crystal, space group, system, theory, remark, result, observed
Tm2Au5, "C2/m, no. 12", -, DFT-PBE, -, D_calc 15.65 g cm⁻³; energy above the convex hull of competing phases 44 meV/atom; density of states at the Fermi level 0.34 per eV per atom, -
europous bromide, "P4_2/mnm, no. 136", -, DFT (r2SCAN), -, volume per atom 38.3 Å³/atom, -
KLaMnWO6, "P2_1/m, no. 11", -, r2SCAN+rVV10, -, maximum local magnetic moment 4.08 μB; saturation magnetisation μ_0M_s 0.00 T; energy by which FM order is favored over the best competing order -13 meV per magnetic atom, -
SrAuBi, "P-6m2, no. 187", -, DFT (r2SCAN), -, heat of formation -0.80 eV/atom, -
K4Co3FeO8, "P4mm, no. 99", -, r2SCAN+U, -, calculated band gap 1.90 eV, -
Li3Pd4Sn11, "Amm2, no. 38", -, DFT (r2SCAN), -, heat of formation -0.32 eV/atom, -
EuTaO2N, P4/mbm, -, DFT (r2SCAN), -, calculated band gap 0.00 eV, -
ZnCrVO4, Imma, -, DFT (r2SCAN), the magnetic order is undecided, net magnetization 0.14 Bohr magnetons per atom, -
EuAl2Te4, "I422, no. 97", -, DFT-PBE, -, heat of formation -0.81 eV/atom, -
Li5CuO2S, P4/mmm, -, DFT (r2SCAN), -, D_calc 2.42 g cm⁻³; energy above the convex hull of competing phases 64 meV/atom; cohesive energy 3.83 eV/atom, -
rhombohedral lanthanum cobalt manganese oxide, -, transition: Curie, "PBE force theorem, Monte Carlo", -, force-theorem Curie point 247 K, "La2CoMnO6 (double perovskite, P21/c): Curie temperature 230 K"
CaMgIr4B4, "F222, no. 22", -, DFT (r2SCAN), -, D_calc 10.21 g cm⁻³; energy above the convex hull of competing phases 6 meV/atom; cohesive energy 6.33 eV/atom; density of states at the Fermi level 0.13 per eV per atom, -
half-Heusler DyPtSb, -, -, DFT-PBE, 4f moments left out, net magnetization 0.00 Bohr magnetons per atom, -
dilithium hexafluorozirconate, "Fddd, no. 70", -, hybrid DFT (HSE06), -, calculated band gap 9.22 eV, -
P4O4S6, "P-42_1c, no. 114", -, r2SCAN+D4, -, volume per atom 20.4 Å³/atom, -
MgCu3Au6, P4/mmm, -, DFT (r2SCAN), -, bulk modulus 143 GPa, -
Ni2SnF6, "P-31m, no. 162", -, r2SCAN+rVV10, -, D_calc 4.79 g cm⁻³; energy above the convex hull of competing phases 57 meV/atom; cohesive energy 4.34 eV/atom, -
BaCrO3, "P6_3/mmc, no. 194", -, r2SCAN+U, -, maximum local magnetic moment 1.74 μB; saturation magnetisation μ_0M_s 0.34 T; unsigned degree of spin polarisation at EF 100 %; energy by which FM order is favored over the best competing order 5 meV per magnetic atom, -
elpasolite K2NaCoF6, -, non-spin-polarized, r2SCAN+U, -, D_calc 3.41 g cm⁻³, -
MnV3O2(OH)9·H2O, "P1, no. 1", -, r2SCAN+U+rVV10, the magnetic order is undecided, maximum local magnetic moment 4.17 μB; saturation magnetisation μ_0M_s 0.50 T; energy by which FM order is favored over the best competing order 0.0 meV per magnetic atom, -
AgF4, "I4_1md, no. 109", -, DFT-PBE, -, maximum local magnetic moment 0.21 μB; saturation magnetisation μ_0M_s 0.00 T; unsigned degree of spin polarisation at EF 0.0 %; energy by which FM order is favored over the best competing order -14 meV per magnetic atom, -
SmTlPb2, I4/mmm, -, DFT-PBEsol, -, PBEsol Eg of the non-f bands at the Hubbard-I valence 0.0 eV, -
LaIr2GaSn, "P4/nmm, no. 129", -, DFT (r2SCAN), -, D_calc 11.62 g cm⁻³; energy above the convex hull of competing phases 9 meV/atom; cohesive energy 5.61 eV/atom; density of states at the Fermi level 0.46 per eV per atom, -
CsPbAs, Pmn21, -, r2SCAN+rVV10, -, heat of formation -0.42 eV/atom, -
marcasite-type manganese diantimonide, -, -, DFT (r2SCAN), -, rigidity modulus 31 GPa; Young's modulus 78 GPa, -
lead nickelate, "R3c, no. 161", -, DFT-PBE, -, volume per atom 11.9 Å³/atom, -
VClF2, Cc, -, r2SCAN+U, -, D_calc 3.17 g cm⁻³, -
CuGa2AsTe2, "I-4m2, no. 119", -, hybrid DFT (HSE06), -, volume per atom 26.0 Å³/atom, -
Cs2SiAs2, "Ibam, no. 72", -, hybrid DFT (HSE06), -, calculated band gap 1.78 eV, -
V3Os2Be2, "Cmm2, no. 35", -, DFT (r2SCAN), -, maximum local magnetic moment 0.48 μB; saturation magnetisation μ_0M_s 0.00 T; unsigned degree of spin polarisation at EF 0.0 %; energy by which FM order is favored over the best competing order 0.0 meV per magnetic atom, -
RbTmO2, R-3m, -, DFT-PBE, 4f levels left out, calculated band gap 3.68 eV, -
Ba2VO3F3, "Cm, no. 8", -, DFT (r2SCAN), -, net magnetization 0.00 Bohr magnetons per atom, -